Simulation summary

Task: estimate the HSE12s+SOC result for the (100) facet of Nb$_2$In$_5$ [P4/mbm, No. 127] (10.0 Å film).
Answer: vacuum work function 4.10 eV

Q: What does PET-MAD-S 1.6 (machine-learned potential) give for Sc9NbGe6 [P-6] (close pair)?
A: The E(pair) − E(isolated defects) is -0.168 eV.

Task: estimate the mBEEF result for the V_{O}[0] defect in cubic K2ScRuO6 [Fm-3m] (40-atom cell, from the pure elements) (remark: doubtful: it includes the strain energy of another functional's geometry).
Answer: ΔE$_f$ 1.65 eV

Task: estimate the rev-vdW-DF2 result for the (11-20) surface of TaNbCN [P3m1] (7.4 Å film).
Answer: density of states within about 0.2 eV of the Fermi energy 0.630 states/eV per atom

Task: estimate the N12-SX result for the (100) facet of ordered Ga$_{0.2}$Al$_{0.8}$P$_{0.8}$As$_{0.2}$ [Imm2, No. 44] (5.8 Å film).
Answer: theoretical lowest direct bandgap 1.115 eV

Task: estimate the TM result for Ti$_2$PS$_2$ [R$\bar{3}$m, No. 166].
Answer: density of states within about 0.4 eV of the Fermi energy 0.440 states/eV per atom

Q: What does PET-OMat-S (machine-learned potential) give for Y6Al2C [Fm-3m] (remark: without LO-TO splitting)?
A: The highest Γ-point phonon frequency is 444 cm^-1.

Q: What does r²SCAN+SOC give for the (010) facet of Mo$_2$C [Pnnm, No. 58] (7.8 Å film) (remark: doubtful: it includes the strain energy of another functional's geometry)?
A: The surface energy σ is 3.12 J/m².